DFT results

Crystal & System & Functional & Remark & ⁶⁹Ga isotropic hyperfine coupling constant [MHz] & ⁶⁹Ga principal HFCC (smallest in magnitude) [MHz] & ⁶⁹Ga hyperfine coupling A$_{yy}$ (intermediate-magnitude principal value) [MHz] & Principal ⁶⁹Ga HFCC (largest in magnitude) [MHz] \\
\hline
amorphous Ga-Zn oxide (Ga:Zn = 5:1) & Ga atom (neighbours O at 1.85, 1.87, 1.87 and 1.91 Å; H at 2.02 Å; nearest metal Ga at 3.07 Å; 2.02 Å from the defect) at interstitial H (charge 0; as H on metal; nearest metals Ga at 2.0 Å, Ga at 2.4 Å, Ga at 2.9 Å, Ga at 3.0 Å and Ga at 3.0 Å) & r2SCAN & a learned potential made the glass; this method's Ga and In couplings were 30 to 70% too small in two measured radicals; the isotropic part lacks core polarization; this form is never the stable one in HSE06 & -59.7 & -34.2 & -71.0 & -73.7 \\
amorphous-phase Ga$_2$O$_3$ & Ga atom (neighbours O at 1.83, 1.86 and 1.91 Å; nearest metal Ga at 2.74 Å; 1.73 Å from the defect) with the most spin in its sphere at an O vacancy (charge +1; the missing O was bonded to 3 Ga; nearest metals Ga at 1.7 Å, Ga at 1.7 Å, Ga at 1.8 Å, Ga at 3.7 Å and Ga at 3.7 Å) & r2SCAN & not checked against measurements; a learned potential made the glass; this method's Ga and In couplings were 30 to 70% too small in two measured radicals; the isotropic part lacks core polarization; this form is never the stable one in HSE06 & 1462 & 1400 & 1404 & 1583 \\
a-InGaZnO$_4$ (cooling rate 270 K/ps) & Ga atom (neighbours O at 1.83, 1.85, 1.87 and 1.93 Å; nearest metal Zn at 3.19 Å; 2.29 Å from the defect) at interstitial H (charge 0; as H on metal; nearest metals Zn at 1.8 Å, Ga at 2.3 Å, Zn at 2.4 Å, Ga at 2.5 Å and Ga at 3.3 Å) & LAK on r2SCAN geometries & a learned potential made the glass; the structure isn't a minimum in HSE06; the isotropic part lacks core polarization; this form is never the stable one in HSE06 & -61.0 & -58.8 & -60.8 & -63.3 \\
amorphous Ga-Zn-O with Ga:Zn = 1:1 & Ga atom (neighbours O at 1.78, 1.83, 1.84 and 1.87 Å; nearest metal Ga at 3.00 Å; 4.94 Å from the defect) at an O vacancy holding one H (charge 0; as H on metal; the missing O was bonded to 2 Ga and 2 Zn; nearest metals Zn at 1.9 Å, Ga at 2.1 Å, Ga at 2.1 Å, Zn at 2.3 Å and Zn at 3.2 Å) & r2SCAN & not checked against measurements; a learned potential made the glass; this method's Ga and In couplings were 30 to 70% too small in two measured radicals; the isotropic part lacks core polarization; this form is never the stable one in HSE06 & -32.2 & -31.3 & -32.2 & -33.1 \\